Within ωB97X-D3(BJ), the post-abstraction complex for MoBr₄ + CH₃ → MoBr₃ + CH₃Br (gas phase) (S = 3/2) is found to have a S − S(separated reactants) at 298 K and 1 bar of -121.8 J/(mol K), a Hirshfeld charge of the first reactant fragment of -0.14 e and an α minus β electron population on the first reactant's atoms of 2.98. the pre-reaction complex of the gas-phase protolysis HfCl₄ + CH₃OH → Hf(CH₃O)Cl₃ + HCl (2S+1 = 1) was studied in ωB97X-D3(BJ), where its S − S(separated reactants) at 298 K and 1 bar equals -138.4 J/(mol K) and its Hirshfeld charge of the first reactant fragment equals -0.24 e. the reactant complex of the gas-phase abstraction Ru(C2H5)Cp(CO)2 + H → Ru(C2H4)Cp(CO)2 + H2 (doublet) was studied in ωB97X-D3(BJ), where its S − S(separated reactants) at 298 K and 1 bar equals -65.6 J/(mol K), its Hirshfeld charge of the first reactant fragment equals -0.02 e and its α minus β electron population on the first reactant's atoms equals 0.03. the reactant complex of the gas-phase reaction Ru(tmm)(CO)2 + Si(OH)3(Si(OH)3) → Ru(Si(OH)3)2(tmm)(CO)2 (singlet; second reactant: a molecular model of an oxygen vacancy, which is an Si-Si bond; surface modeled: silica; tmm: trimethylenemethane) was studied in ωB97X-D3(BJ), where its S − S(separated reactants) at 298 K and 1 bar equals -199.1 J/(mol K), its length of the additional Ru-O bond between the two reactants equals 2.25 Å, its Ru-O Mayer bond order (extra bond between the reactants) equals 0.25 and its Hirshfeld charge of the first reactant fragment equals -0.04 e. Within ωB97X-D3(BJ) (ωB97X-V for some structures), the post-reaction complex for the gas-phase ligand metathesis MoOF₄ + Al(CH₃)₃ → MoO(CH₃)F₃ + Al(CH₃)₂F (2S+1 = 1) is found to have a S − S(separated reactants) at 298 K and 1 bar of -171.6 J/(mol K). Within ωB97X-D3(BJ), the pre-reaction complex of the gas-phase oxidative addition RhCl(PF₃)₂ + CH₃CH₂I → Rh(C₂H₅)ClI(PF₃)₂ (2S+1 = 1) is found to have a S − S(separated reactants) at 298 K and 1 bar of -176.8 J/(mol K) and a Hirshfeld charge of the first reactant fragment of -0.24 e. an intermediate complex in the ligand exchange ZrCl₄ + Al(C₂H₅)₃ → Zr(C₂H₅)Cl₃ + Al(C₂H₅)₂Cl in the gas phase (2S+1 = 1, both reactant-side and product-side bonds present) was studied in ωB97X-D3(BJ), where its S − S(separated reactants) at 298 K and 1 bar equals -194.4 J/(mol K), its length of the additional Zr-Al bond between the two reactants equals 2.74 Å, its Zr-Al Mayer bond order (extra bond between the reactants) equals 0.18, its length of the additional Zr-C bond between the two reactants equals 2.60 Å, its Zr-C Mayer bond order (extra bond between the reactants) equals 0.38 and its Hirshfeld charge of the first reactant fragment equals -0.15 e. the reactant complex of the gas-phase reaction Hf(N(CH3)2)3Cp + SiH3OH → Hf(N(CH3)2)2(OSiH3)Cp + HN(CH3)2 (singlet; second reactant: a molecular model of a lone silanol, in its smallest model; surface modeled: silica) was studied in ωB97X-D3(BJ), where its S − S(separated reactants) at 298 K and 1 bar equals -226.5 J/(mol K), its length of the additional N-Si bond between the two reactants equals 1.98 Å, its N-Si Mayer bond order (extra bond between the reactants) equals 0.62 and its Hirshfeld charge of the first reactant fragment equals 0.14 e. the entrance-channel complex of the gas-phase TiF₄ + CH₃ → TiF₃ + CH₃F abstraction (S = 1/2) was studied in ωB97X-D3(BJ), where its S − S(separated reactants) at 298 K and 1 bar equals -108.7 J/(mol K), its length of the additional Ti-C bond between the two reactants equals 2.86 Å, its Ti-C Mayer bond order (extra bond between the reactants) equals 0.22, its Hirshfeld charge of the first reactant fragment equals -0.12 e and its α minus β electron population on the first reactant's atoms equals 0.13. Within ωB97X-D3(BJ), the reactant complex of the gas-phase protolysis Cu(iPr-amd) + HCl → CuCl + HiPr-amd (singlet; HiPr-amd: N,N'-diisopropylacetamidine, iPr-amd: N,N'-diisopropylacetamidinate) is found to have a S − S(separated reactants) at 298 K and 1 bar of -125.9 J/(mol K) and a Hirshfeld charge of the first reactant fragment of -0.15 e. the TaF₅···SiCl₂ reactant complex on the gas-phase insertion pathway to Ta(SiCl₂F)F₄ (2S+1 = 1) was studied in ωB97X-D3(BJ), where its S − S(separated reactants) at 298 K and 1 bar equals -158.6 J/(mol K), its length of the additional Ta-Cl bond between the two reactants equals 2.47 Å, its Ta-Cl Mayer bond order (extra bond between the reactants) equals 0.66 and its Hirshfeld charge of the first reactant fragment equals -0.05 e. the initial complex of IrCl(CO)₃ with Al(CH₃)₃ on the gas-phase ligand-exchange pathway to Ir(CH₃)(CO)₃ + Al(CH₃)₂Cl (2S+1 = 1) was studied in ωB97X-D3(BJ), where its S − S(separated reactants) at 298 K and 1 bar equals -178.6 J/(mol K) and its Hirshfeld charge of the first reactant fragment equals 0.32 e.